Calculated properties

At the r2SCAN meta-GGA level, an O atom (bonded to 1 In, 1 Ga and 1 Zn; 3.05 Å from the defect) at an O vacancy holding one H (charge -1; as H on metal; the missing O was bonded to 2 In, 1 Ga and 1 Zn; nearest metals Ga at 1.7 Å, Zn at 2.6 Å, In at 2.6 Å, In at 3.0 Å and Zn at 3.4 Å) in underdense amorphous InGaZnO4 of density 4.75 g/cm³ (remark: such values missed their lab check; a learned potential made the glass; it may ionize in a larger cell; metals trap two of the electrons, and in HSE06 such forms are almost never as stable as charge +1; includes a lasting rearrangement of the glass) shows an oxygen-17 quadrupolar coupling C_Q of 4.48 MHz and an asymmetry parameter of the nuclear quadrupole interaction of 0.50.